| compound | symmetry | theory | result |
|---|---|---|---|
| hexagonal CdHf<sub>4</sub>N<sub>3</sub> | P6<sub>3</sub>/mmc | DFT (r2SCAN) | bulk modulus 189 GPa |
| tetragonal BaAg<sub>2</sub>F<sub>4</sub> | I4<sub>1</sub>/a | hybrid DFT (HSE06) | theoretical band gap 3.40 eV |